DFT results

Task: estimate the GGA-PBE result for Na2H2SbBr (space group #6) (remark: doubtful).
Answer: electron effective mass 0.12 m0

Task: estimate the GGA-PBEsol result for cubic KZnF3 (+1% strain applied along the [001] axis).
Answer: electron effective mass 0.44 m0

Task: estimate the DFT-LDA result for TiSiC2 (space group #156) (remark: doubtful).
Answer: electron effective mass 0.29 m0

Q: What does GGA-PBE give for CdBeF4 (space group #65)?
A: The electron effective mass is 0.53 m0.

Q: What does r²SCAN give for ZrGe2SiO8 (space group #12)?
A: The electron effective mass is 0.42 m0.

Q: What does GGA-PBEsol give for PbSc2ZrO6 (space group #123)?
A: The electron effective mass is 0.42 m0.

Q: What does GGA-PBEsol give for Pb2LaNbO6 (space group #25) (-1% strain applied along the [001] axis)?
A: The electron effective mass is 0.40 m0.

Q: What does DFT-LDA give for Tl2CdSnTe4 (space group #121) (+1.5% [110] uniaxial strain, lateral dimensions fixed) (remark: doubtful)?
A: The electron effective mass is 0.17 m0.

Q: What does GGA-PBE give for TaNbV2O10 (space group Pm) (+1% uniaxial strain along [010])?
A: The electron effective mass is 2.43 m0.

Q: What does revPBE give for ordered LiCl0.75Br0.25 (space group #65)?
A: The electron effective mass is 0.45 m0.

Q: What does WC give for ZnPbCl6 (space group #148)?
A: The electron effective mass is 0.55 m0.

Q: What does r²SCAN give for PbSb2O6 (space group R-3m)?
A: The electron effective mass is 2.73 m0.